First-principles data

BaIn₄Si₃ (space group No. 123), +2.4% [100] uniaxial strain, lateral dimensions fixed by revPBE -> density of states within about 0.2 eV of the Fermi level 0.478 states/eV per atom, energy relative to the unstrained cell 2.114 meV/atom, uniaxial stress, positive in tension 0.924 GPa
LiIr (space group No. 187), strained +6.75% in shear between [0001] and [112̄0] by rev-vdW-DF2 -> density of states within about 0.2 eV of the Fermi level 0.654 states/eV per atom, energy relative to the unstrained cell 4.880 meV/atom, shear stress 1.689 GPa
Sr₂VNbO₆ (space group No. 123), ε_biax = -2.25% in the (001) plane by DFT-PBE -> density of states within about 0.2 eV of the Fermi level 0.319 states/eV per atom, spin polarisation near the Fermi level 47.49 %, largest spin moment on one atom 1.089 μB, energy relative to the unstrained cell 13.43 meV/atom, mean in-plane stress, positive in tension -7.767 GPa
Ni3Zn2Al (space group P4/mmm) by DFT (LDA) -> density of states within about 0.2 eV of the Fermi level 0.496 states/eV per atom
SnMo2CGe2 (space group P3m1) by DFT-PBE -> density of states within about 0.2 eV of the Fermi level 0.784 states/eV per atom
Pb2Si3C4Ge (space group P3m1) by LAK -> density of states within about 0.2 eV of the Fermi level 0.145 states/eV per atom
Hf3ZrN4 (space group C2/m), +2% uniaxial strain along [001], other dimensions held by DFT-PBEsol -> density of states within about 0.2 eV of the Fermi level 0.307 states/eV per atom, uniaxial stress, positive in tension 9.210 GPa
TaNbCN (space group R3m) by DFT-PBEsol -> density of states within about 0.2 eV of the Fermi level 0.299 states/eV per atom, mean Fermi velocity 7.788 10⁵ m/s
LiMgPdSn (space group No. 216) by DFT (LDA) -> density of states within about 0.2 eV of the Fermi level 0.268 states/eV per atom, mean Fermi velocity 9.719 10⁵ m/s
HfNiSi4 (space group Amm2), at 4 GPa by WC (remark: doubtful: it relaxed to a cell whose proportions differ from the given one's by over 8%) -> density of states within about 0.2 eV of the Fermi level 0.506 states/eV per atom
ZrV2IrSi4 (space group Pm), on the lattice of ZrTa2IrSi4 by DFT-PBEsol -> density of states within about 0.2 eV of the Fermi level 0.707 states/eV per atom
Zr₃VC₄ (space group No. 221), constrained to the Zr₃TaC₄ lattice by PW91 -> density of states within about 0.2 eV of the Fermi level 0.365 states/eV per atom, largest spin moment on one atom 0.000 μB
Al (space group Fm-3m) by r²SCAN+rVV10 -> density of states within about 0.2 eV of the Fermi level 0.365 states/eV per atom, mean Fermi velocity 14.93 10⁵ m/s, shear modulus (Hill average) 41.57 GPa, Young's modulus (Hill average) 108.7 GPa, elastic constant C11 142.2 GPa, elastic constant C12 69.84 GPa [experiment: shear modulus 26.2 GPa (high purity, annealed), Young's modulus 70 GPa (bulk), C11 108.2 GPa (fcc), C12 62.2 GPa (cubic, single crystal)]
A15 trivanadium silicide by DFT-PBEsol -> density of states within about 0.2 eV of the Fermi level 1.520 states/eV per atom
B2 cobalt monoaluminide by DFT (LDA) -> density of states within about 0.2 eV of the Fermi level 0.408 states/eV per atom, mean Fermi velocity 3.339 10⁵ m/s
LaRu₂Ge₂ (space group No. 139), ε_biax = +2% in the (110) plane by SCAN -> density of states within about 0.2 eV of the Fermi level 0.448 states/eV per atom
Pd₃Au₃Sn₂ (space group No. 38), constrained to the Co₃Au₃Sn₂ lattice by r²SCAN+rVV10 -> density of states within about 0.2 eV of the Fermi level 0.344 states/eV per atom
delta-titanium(III) nitride by DFT-r2SCAN -> density of states within about 0.2 eV of the Fermi level 0.409 states/eV per atom, mean Fermi velocity 7.298 10⁵ m/s
InGaPSb (space group P3m1), -2% biaxial strain in the (0001) plane by DFT-PBEsol -> density of states within about 0.2 eV of the Fermi level 0.210 states/eV per atom, mean Fermi velocity 3.778 10⁵ m/s, energy relative to the unstrained cell 6.724 meV/atom, mean in-plane stress, positive in tension -1.985 GPa
omega-titanium, +0.5% [112̄0] uniaxial strain by DFT (LDA) -> density of states within about 0.2 eV of the Fermi level 1.036 states/eV per atom, mean Fermi velocity 2.195 10⁵ m/s
In₃Sn (space group No. 139) by DFT-r2SCAN -> density of states within about 0.2 eV of the Fermi level 0.417 states/eV per atom, mean Fermi velocity 12.40 10⁵ m/s
tetragonal TaRu, ε_biax = +2% in the (110) plane by revTPSS -> density of states within about 0.2 eV of the Fermi level 0.987 states/eV per atom, mean Fermi velocity 4.998 10⁵ m/s, energy relative to the unstrained cell 11.32 meV/atom, mean in-plane stress, positive in tension 5.862 GPa
Ba2MnCrO6 (space group P4/mmm) by DFT-PBE -> density of states within about 0.2 eV of the Fermi level 0.457 states/eV per atom, spin polarisation near the Fermi level 99.74 %, largest spin moment on one atom 2.729 μB
HfTaNb2N4 (space group Pmm2) by DFT-PBE -> density of states within about 0.2 eV of the Fermi level 0.340 states/eV per atom